DFT results

- Ge(100)-(2×1), with one SH and one H on each dimer, and every SH on the same side of the row, etch step (*Ge)2(*GeH)Ge(SH) + HF(g) → (*Ge)2(*GeH)GeF + H2S(g) (HF replacing SH), at the Ge that starts bonded to S at 2.27, Ge at 2.45, Ge at 2.46 and Ge at 2.51 Å, whose 2.27 Å bond breaks, 1.28 nm² cell: r²SCAN+rVV10 ZPE correction to the activation energy from the adsorbed state -0.09 eV, zero-point energy correction to the TS energy with respect to the isolated reactants -0.02 eV, zero-point contribution to the adsorption energy of the reactant 0.07 eV, zero-point energy correction to the reaction energy from separated reactants to separated products -0.04 eV
- otherwise bare GaN(10-10), reaction H2(g) + Cl* → H* + HCl(g) (exchange with a surface group; the molecule's H atom bonds to the surface group's Cl atom, and the rest of the molecule stays on the surface) at a surface Ga atom, with an H-terminated N neighbour, 1.32 nm² supercell: r²SCAN+rVV10 (remark: the saddle covers only part of the step) zero-point energy correction to the activation energy from the adsorbed state -0.05 eV, ZPE correction to the transition state energy, referenced to the separated reactants 0.06 eV
- Si(100)-(2×1), with one H on each dimer atom, reaction Si-H* + MnCp2 → Si-Mn(C5H5)* + CpH (ligand exchange on a hydrogen-ended surface), 1.18 nm² cell: r²SCAN+rVV10 (remark: its electronic state is in doubt; the saddle covers only a later part of the step) zero-point energy correction to the activation energy from the adsorbed state -0.01 eV, ZPE correction to the transition state energy, referenced to the separated reactants 0.06 eV
- clean hexagonal La2O3(0001), etch step *OH + *OH → *O + H2O(g) (H2O forming from OH and a neighbouring OH; once the site has reacted with 2 HF), computational cell spanning 1.20 nm² in the surface plane: r²SCAN+rVV10 (remark: other bonds change too; the initial surface may have a lower form; the saddle covers only a later part of the step) zero-point energy change from initial to transition state -0.08 eV